DFT results

a-InZnO (In:Zn = 2:1), In atom (with a share of the trapped electrons; neighbours O at 2.12, 2.13, 2.22 and 2.25 Å; nearest metal In at 2.85 Å; 1.96 Å from the defect) at an O vacancy (charge 0; the missing O was bonded to 3 In and 1 Zn; nearest metals In at 2.0 Å, In at 2.1 Å, In at 2.5 Å, Zn at 2.8 Å and In at 3.0 Å)
functional: DFT (r2SCAN)
remark: not checked against measurements; a learned potential made the glass; it may ionize in a larger cell; with the core hole its sign may differ
In 1s binding energy shift in the initial-state approximation, relative to the In mean in the pristine film: 0.57 eV
initial-state ΔBE(In 1s) vs. the same atom without the defect: 0.32 eV